First-principles data

SiF₃⁻ channel of dissociative electron attachment to gaseous SiF₃(hmds), with loss of neutral hmds, hmds: bis(trimethylsilyl)amido by B2GP-PLYP-D3(BJ)//ωB97X-D3(BJ) (remark: not checked against measurements) → reaction threshold energy from thermochemistry at 0 K 3.10 eV
ordered AlSb₀.₁₂₅As₀.₈₇₅ in F4̄3m, Al-site Nb, site 16e of an ordered alloy, 4 As neighbours, ⟨d⟩ = 2.48 Å, all Δμ = 0 (elemental references) by hybrid DFT (HSE06) (remark: a hybrid suits this metal reservoir poorly; not checked against measurements) → formation energy with the Fermi level at midgap 1.98 eV, most stable charge state with the Fermi level at midgap 0.00 e, energy of formation for net charge +1 with the electron chemical potential at the VBM 1.60 eV, energy of formation for net charge 0 with the electron chemical potential at the VBM 1.98 eV
ferroelectric Pca21-phase ZrO₂ with uncompensated V_O (3.12% of O sites), (111) film, -2% biaxial strain, Zr₃₂O₆₂ supercell, uniform switching with O crossing the cation planes via Pbcm by DFT-PBEsol (remark: not checked against measurements) → transition-state energy for polarization switching, relative to the initial polar state 96.1 meV per formula unit, reaction energy of polarization switching, E_final − E_initial, without dopant rearrangement -0.6 meV per formula unit, ½ΔP on switching, c-axis component 61.6 μC/cm2
tetragonal (P42/nmc) Hf0.5Zr0.5O2 with Ag on 6.25% of the cation sites and compensating vacancies on 4.69% of the O sites, stress-free, one quasi-random Hf15Zr15Ag2O61 cell by hybrid DFT (HSE06) (remark: the same calculation in r2SCAN+rVV10 missed its lab check; the tetragonal cell is distorted, and is tetragonal only on average) → mean static k value at fixed strain 26.9, lowest principal static dielectric constant at constant strain 23.9, intermediate principal component of the static permittivity tensor (clamped) 25.8, maximum principal value of the clamped static dielectric tensor (constant strain) 31.0
clean GaN(101̄0) slab, O atom (bonded to O, and to Ga of the surface) of intact adsorbed O3, coverage 1.01 × 10¹⁴ cm⁻² by HSE06 ΔSCF on r2SCAN+rVV10 geometries (remark: its lab check passed, but had no case like this; at best metastable, as a reacted form is lower; less sure, as electrons probably drifted into a level that the hole pulls down) → binding energy E_b of the oxygen 1s level with respect to the vacuum level of the surface without adsorbates (calibrated to one measured line) 536.65 eV
Ge(100)-(2×1), with one H on each dimer atom, after replacing 4.7 H per nm² by Br, reaction H(surface) + 1/2 Br2(g) → Br(surface) + 1/2 H2(g), 1.28 nm² cell by r2SCAN+rVV10 (remark: this method missed its lab check on metals) → mean ΔE_rxn from zero up to this coverage -1.35 eV
bond cleavage in CH₃CH(CH₃)OH* yielding CH₃CH(CH₃)O* and H* on the (110) facet of Mo after preadsorption of 2.3 C5H4Et per nm², slab area 1.75 × 10⁻¹⁴ cm² per cell by harmonic transition-state theory on r2SCAN+rVV10//rev-vdW-DF2 (remark: the same calculation in rev-vdW-DF2 missed its lab check on clean surfaces' barriers; may be too fast, as any rise to the separated fragments isn't counted) → base-10 logarithm of the forward reaction rate constant in s⁻¹ at 200 °C 11.5, base-10 logarithm of the forward reaction rate constant in s⁻¹ at 300 °C 11.7, base-10 logarithm of the forward reaction rate constant in s⁻¹ at 400 °C 11.9
fluorinated α-Al₂O₃(0001), θ(F) = 10.2 nm⁻², ligand transfer F* + SiCl3(CH3) → Cl* + SiFCl2(CH3), which hands Cl to a top Al atom (originally bonded to 2 O and 2 F), periodic surface cell, 1.37 nm² in area by ωB97M-V//r2SCAN+rVV10 (remark: not checked against measurements; the starting site has a lower form) → ΔE_ads before reaction (negative if bound) -0.56 eV, ΔE_r from isolated reactants to desorbed products -0.33 eV, reaction energy before product desorption, relative to the separated reactants -0.61 eV, desorption energy of the volatile product 0.28 eV
monoclinic ZrO2 in P21/c, Sr on Zr's site, net spin 1 μB at charge -1 and 0 μB at charge -2 by DD-r2SCAN (remark: one charge is never the lowest (negative U); such values missed their lab check) → vertical emission energy for recombination of a conduction band electron with the defect in charge state -1 2.85 eV
the reaction SiH3Cl* → SiH2Cl* + H* on Si-terminated CoSi2(111) precovered with 2.7 Me-amd per nm², 1.49 nm² cell, Me-amd: N,N'-dimethylacetamidinate by harmonic transition-state theory on rev-vdW-DF2 (remark: this method missed its lab check on clean surfaces' barriers; the layer has a lower arrangement that the search missed; any barrier to entering the layer is left out; DFT didn't follow the whole path) → log₁₀ of the reaction probability per gas-surface collision at 300 °C, without blocking by the layer -1.3
AlN(10-10), with one NH2 on each top Al and one H on each top N, reaction N-AlMe2* + NH2 → N-AlMe(CH2)* + NH3 (hydrogen abstraction by a radical; following N-H* + AlMe3 → N-AlMe2* + CH4; the grafted Al is bonded to one N and one NH2 of the surface), 0.93 nm² cell by rev-vdW-DF2//r2SCAN+rVV10 (remark: not checked against measurements) → forward barrier from the adsorbed state 0.20 eV
a-InGaZnO (In:Ga:Zn = 3:2:1), O atom (bonded to 1 In, 2 Ga and 1 Zn; 3.40 Å from the defect) at interstitial H (charge +1; as a hydroxyl; nearest metals Zn at 2.4 Å, In at 2.6 Å, Zn at 2.8 Å, Ga at 3.2 Å and Ga at 3.4 Å) by HSE06 on r2SCAN geometries (remark: such values missed their lab check; a learned potential made the glass) → oxygen-17 quadrupolar coupling C_Q 2.46 MHz
HfSiO4 in I41/amd, La on Hf's site, net spin 2 μB at charge +1 and 1 μB at charge 0 by HISS → ΔQ (+1/0) 3.83 amu^½ Å, maximum atomic displacement between charge states +1 and 0 0.40 angstrom
Si (silicon), defect pair of a substitutional Au impurity and a substitutional Sb impurity, charge -1, spin 1/2, about Cs symmetry, nucleus: Si with 4 Si at 2.36 to 2.37 Å, 3.8 Å from the atom with the most spin, mean of 2 alike by DD-PBE0 on HSE06 geometries (remark: the isotropic part lacks core polarization) → ²⁹Si a_iso -21.3 MHz, anisotropic HF interaction constant b for ²⁹Si (defined by A∥ = a + 2b) -3.62 MHz
Re (rhenium) in P6₃/mmc, Co on Re's site at the I2 stacking fault on (0001) by DFT (r2SCAN) (remark: not checked against measurements) → E_seg at the site nearest the fault plane, negative for binding 0.120 eV, minimum segregation energy among sites near the fault, negative if attractive 0.001 eV
zircon (ZrSiO₄), defect pair of Zr-site La and Si-site P, lowest formation energy configuration for each q by hybrid DFT (HSE06) (remark: the supercell may bias an open shell's anisotropy; not checked against measurements) → slope of defect formation energy vs. (001) biaxial tensile strain, charge state +1, Fermi level at VBM -311 meV/%, minimum ∂E_form/∂ε over orientations, uniaxial tension along [100] with lateral relaxation, charge state +1, Fermi level at E_v -165 meV/%, max ∂E_form/∂ε for [100] uniaxial stress, tension positive, maximum taken over orientations, charge state q = +1, ε_F = VBM -132 meV/%
N vacancy with added F near the interface of Si₃N₄ on the polar faces of Al₀.₂₅Ga₀.₇₅N, Al₀.₂₅Ga₀.₇₅N side of interface 1 with Si₃N₄ (Al₀.₂₅Ga₀.₇₅N(0001), metal polarity), distance 1.4 Å by HISS (remark: one site in one model; a metastable level in HSE06; the same calculation in HSE06 missed its lab check) → ε(+2/+1) − E_VBM, Al₀.₂₅Ga₀.₇₅N 3.65 eV, ε(+1/0) − E_VBM, Al₀.₂₅Ga₀.₇₅N 2.95 eV
interstitial Ir in amorphous ZnSnO₃, ensemble mean over amorphous models, lowest-energy site in each by HSE06 on r2SCAN geometries (remark: not checked against measurements; a learned potential made the glass; charge or spin leaves the guest in some cells; an electronic state is unsure; a charge between them is left out, as it didn't stay on the guest) → transition level ε(3+/-) measured from the VBM 2.37 eV
H₃O⁺-mediated Si–N hydrolysis in the SiN_x cluster model Si(OH)₃-NHSiH₃ in aqueous acid, 1 additional explicit water molecule(s), etchant 1 mol/L, associative pathway by LC-ωPBE-D3(BJ)/SMD//B3LYP-D4 (remark: this method missed its lab check; with so few waters the separated reactants lie too high, so the etchant seems too reactive) → G(reactant complex) − G(separated reactants) at 25 °C 9.4 kJ mol⁻¹, ΔG‡(TS1) vs. separated reactants (Si–O formation, 25 °C) 19.7 kJ mol⁻¹, ΔG of the adduct intermediate with respect to the separate reactants at 25 °C 11.1 kJ mol⁻¹, free-energy change from the separated reactants to the second transition state (Si–N bond scission accompanied by hydrogen transfer) at 25 °C 26.3 kJ mol⁻¹, free energy of the product complex with respect to the isolated reactants at 25 °C -48.1 kJ mol⁻¹
MgO (magnesium oxide), Mg-site Zr, net spin moment: 0 μB for charge +2, 1 μB for charge +1 by hybrid DFT (HSE06) (remark: such values missed their lab check) → luminescence band width at 0 K for capture of a hole by the defect with charge +1 0.75 eV
free-standing (101) slab of tetragonal (P42/nmc) ZrO₂ with 6 cation layers, indexed on a 3.6 × 3.6 × 5.2 Å cell, with 2 H2O taken up on each face, doped with 2 La for Zr and 1 O vacancy per 45 Å² cell, dopants in the outermost cation layer by r2SCAN on r2SCAN+rVV10 geometries (remark: not checked against measurements; includes a lasting rearrangement of the host) → reaction energy for La doping that consumes hexagonal La₂O₃ and yields monoclinic ZrO₂ -0.553 eV per La
amorphous Ga-Zn-O with Ga:Zn = 1:2, O atom (of a hydroxyl; neighbours Zn at 2.00 Å (which has 4 O), Zn at 2.06 Å (4 O), Ga at 2.12 Å (3 O); H at 0.996 Å; 1.0 Å from the defect) at interstitial H (charge -1; as a hydroxyl; nearest metals Zn at 2.5 Å, Ga at 2.5 Å, Zn at 2.6 Å, Ga at 2.7 Å and Zn at 2.8 Å) by r2SCAN ΔSCF (remark: a learned potential made the glass; it may ionize in a larger cell; metals trap two of the electrons, and in HSE06 such forms are almost never as stable as charge +1; without the cell's charged background, about 0.2 eV higher per unit of positive charge) → O 1s XPS binding energy shift vs. the mean over O atoms in the defect-free film 0.95 eV
(0001) face of 4H-SiC with one hydrogen atom bonded to every surface silicon atom, etch step (*C)3Si• + CHF3(g) → (*C)3SiF + CHF2(g) (the dangling bond taking F from CHF3), simulation box with 0.98 nm² in-plane area by rev-vdW-DF2//r2SCAN+rVV10 (remark: not checked against measurements; on the hexagonally stacked one of this polytype's two terraces) → ΔE_ads prior to reaction (< 0 when bound) -0.13 eV, relative energy of the separated products (separated reactants = 0) -1.03 eV, energy of the adsorbed products relative to the separated reactants -1.16 eV, desorption energy E_des of the volatile product 0.13 eV
clean β-Si₃N₄ (0001) surface after reconstruction, one impact of a neutral 25 eV Br atom, incidence: normal, impact parameters: 1.78 Å (N, 0.8 Å deep) and 0.46 Å (Si, 1.9 Å deep), slab temperature: 0 K, depth origin: topmost host atom, positive downward by r2SCAN molecular dynamics (remark: one trajectory, not a mean) → projectile kinetic energy at 54.4 fs 1.16 eV, projectile kinetic energy at 95.7 fs 1.03 eV, projectile kinetic energy at 193.9 fs 4.01 eV, projectile kinetic energy at 309.4 fs 2.44 eV, projectile kinetic energy at 443.6 fs 1.81 eV, projectile kinetic energy at 575.5 fs 0.27 eV
aqueous [Sn(HSO4)(SO4)(OH)(H2O)3], octahedral, singlet, ligand bound by 2 sulfuryl O, protonated at sulfuryl O; ligand, in any protonation state: sulfate by B3LYP-D4/C-PCM with no outer waters → harmonic wavenumber of the highest-frequency mode 3764 1/cm
TiC (titanium carbide) in Fm3̄m, dissolved Li, chemical potentials bounded by the elemental phases or spontaneous vacancy formation, competing compounds not considered by RPBE on r2SCAN geometries (remark: not checked against measurements) → Ti-rich equilibrium activation enthalpy of interstitial diffusion, with its most stable site as the zero of energy 1.44 eV, C-rich equilibrium activation enthalpy of interstitial diffusion, with its most stable site as the zero of energy 1.65 eV
Ni₂Al₃ intermetallic in P3̄m1, migration of the I interstitial, in its equilibrium configuration I kicks out a host Al atom and occupies its site by DFT (r2SCAN) (remark: not checked against measurements; the lowest interstitial has a host atom off its site, which may take a high barrier to reach; in the undisturbed crystal it would dissolve less, bind to vacancies much more strongly and perhaps move faster; reaching this path from the most stable site may cost more) → 3D migration energy barrier E_m without zero-point correction 1.55 eV, activation barrier for 3D migration including zero-point vibrational energy 1.54 eV
the reaction Al(N(CH3)2)3Br* → Al(N(CH3)2)3* + Br* on Al-terminated D023-ZrAl3(110) by RPBE//rev-vdW-DF2 → activation energy (E_a) relative to the adsorbed reactant state 0.38 eV
formation of SiH₂(CH₃)(N(CH₃)₂) and InH(CH₃)₂ from SiH₃N(CH₃)₂ and In(CH₃)₃ by gas-phase ligand exchange by PBE0-D3(BJ)//ωB97X-D3(BJ) (remark: not checked against measurements) → activation enthalpy ΔH‡ at 298 K for the singlet pathway from isolated reactants 72.8 kJ mol⁻¹
crystalline InGaZnO₄ (R3m) at a substitutional Te doping level of 1.4×10²¹/cm³ (Ga-site fraction 11.1%), Ga and Zn ordered into separate layers, periodic C_1h impurity centers in the neutral charge state, lattice vectors from r2SCAN before doping, SOC off by LAK on r2SCAN geometries (remark: not checked against measurements; another form is close in energy, and other methods may prefer it) → VBM shift upon doping, with host-core alignment 0.006 eV, valence-band-edge spectral weight after doping 90 %, projection of the VBM state onto Te 0.4 %, spin splitting at the top of the valence band (E_minority − E_majority) 0.010 eV
the product complex of the gas-phase silylation Ru(Me-amd)2(CO)2 + SiH2Cl2 → Ru(Me-amd)(SiHCl2)(CO)2 + HMe-amd, singlet; HMe-amd: N,N'-dimethylacetamidine, Me-amd: N,N'-dimethylacetamidinate by PBE0-D3(BJ)//ωB97X-D3(BJ) (remark: not checked against measurements) → relative enthalpy at 298 K (vs. separated reactants) -146.4 kJ mol⁻¹
SiO₂/4H-SiC(11̄00) stack, C atom (bonded to 4 Si at 1.84 to 1.89 Å; 1.9 Å from the defect's centre; 0.3 Å into the 4H-SiC from the interface) at a Si dangling bond (backed by three C) (charge 0; spin moment 1 μB; 0.3 Å into the 4H-SiC from the interface) in a stack by PBEsol ΔSCF on HSE06 geometries (remark: atoms' shifts narrowly missed their lab check; one small model of the interface; the mean of any spin-split line) → C 1s XPS chemical shift from the mean binding energy in the defect-free 4H-SiC interior 0.18 eV